Computed values

* PdAu3Cu2In3 (P-62m), (10-10) surface, 13.2 Å film: r2SCAN meta-GGA work function φ 4.75 eV
* cobalt nickel silicide (CoNi<sub>4</sub>Si<sub>10</sub>) (C2/m), Sb<sub>Si</sub> (site 1 of 5), sublattice concentration 1/30: DFT-LDA density of states within about 0.4 eV of the Fermi energy 0.262 states/eV per atom
* copper niobium vanadium oxide (Cu<sub>2</sub>NbVO<sub>6</sub>) (R3): AM05 average electron effective mass 1.98 m_e
* RaCd2Sb2 (P-3m1), (11-20) surface, 12.0 Å film: HSE06 hybrid DFT conduction band minimum below the vacuum level 3.05 eV
* intermetallic Sr<sub>2</sub>IrAuIn<sub>4</sub> (Amm2), V<sub>In</sub> (q = 0) (12-fold site), 32-atom simulation cell, with respect to the elemental phases: DFT (PBEsol) defect formation energy 1.79 eV
* intermetallic Ti<sub>2</sub>Au(001) slab (I4/mmm), 5.6 Å thick: HSE03 density of states within about 0.2 eV of the Fermi energy 2.078 states/eV per atom
* calcium nickel gallium silicide (Ca<sub>2</sub>Ni<sub>3</sub>GaSi<sub>4</sub>) (C222), Ag<sub>Ni</sub> (4-fold site), sublattice concentration 1/9: rev-vdW-DF2 (remark: doubtful: it includes the strain energy of another functional's geometry) energy of substitution 0.64 eV
* Cu2CdGeTe4 (I-42m), Sn substituting for Te, 1 in 16: r2SCAN meta-GGA (remark: doubtful) energy of substitution 1.37 eV
* Y2Mo2Ge2C (C2/m), (100) surface, 4.6 Å film: DFT-LDA theoretical band-gap energy 0.00 eV
* cesium nickel fluoride (CsNiF<sub>3</sub>) (R3m), V<sub>Cs</sub> (q = 0) (site 1 of 2), supercell of 30 atoms: DFT (PBEsol) (remark: doubtful: the moment doesn't fit the electron count, so bands are partly filled on this k-mesh) net spin magnetization integrated over the cell 4.524 μ_B, maximum local spin moment 1.741 μ_B
* lanthanum tin germanide (La<sub>5</sub>Sn<sub>2</sub>Ge) (Pbam), (010) slab, 6.3 Å thick: mBEEF (remark: doubtful: it includes the strain energy of another functional's geometry) γ<sub>surf</sub> 0.82 J m-2
* vanadium ruthenium germanide (VRu<sub>4</sub>Ge<sub>3</sub>) (I4/mmm), (100) slab, 10.6 Å thick: PET-OMat-S (machine-learned potential) γ<sub>surf</sub> 1.29 J m-2
* Pb3SSeTe (C2/m), (100) surface, 13.0 Å film: HSE06 hybrid DFT average nearest-neighbor distance 2.884 angstrom, slab thickness d between the centres of the outermost atoms 11.89 angstrom, shortest interatomic contact 2.745 angstrom
* intermetallic V<sub>6</sub>MnCo (P4/mmm), Vac<sub>Co</sub> (q = 0), 32-atom simulation cell, with respect to the elemental phases: PET-OMat-S (machine-learned potential) defect formation energy 3.28 eV
* intermetallic TaIrRhZn (I-4m2): BEEF-vdW density of states within about 0.4 eV of the Fermi energy 0.304 states/eV per atom
* intermetallic HfZrFe<sub>2</sub>Cu (Cc): DFT (PBEsol) V/N 14.9 A^3/atom